## TlBiS2 (thallium bismuth sulfide) (No. 166)
DFT-PBEsol results
remark: without LO-TO splitting
maximum zone-center phonon frequency (no LO-TO splitting): 237 1/cm

## beta-germanium nitride (No. 176), +2.4% axial strain in the [1-100] direction
MACE-MPA-0+D3(BJ) (machine-learned potential) results
strain energy: 3.628 meV atom⁻¹
axial stress under uniaxial loading (tensile positive): 4.251 GPa